Calculated properties

When L12 Al3Sc Σ5 (210)[001] STGB containing Ag substituted for Sc (solute concentration per unit boundary area: 0.89 nm⁻²) is calculated with r²SCAN, the shortest Ag-Al distance is 2.60 Å, the shortest Ag-Sc distance is 2.91 Å and the expansion normal to the boundary, relative to the clean one is 0.00 Å.